{"formula": "ErPdP", "sg": "Pnma", "case": "(001) surface, ending in Pd over P", "xc": "r2SCAN", "surface energy [J/m2]": 1.4}